Simulation summary

HSE06 predicts that an O vacancy near the interface of monoclinic HfO2 with its (001) face on amorphous SiO2 (d = 0.6 Å from interface 2 into a-SiO2, first shell 1 Hf / 1 Si) (remark: one site in one model; shallow levels aren't counted) has a stable charge with the Fermi level at the VBM of monoclinic HfO2 of 2 e and a stable charge with the Fermi level at the CBM of monoclinic HfO2 of -1 e.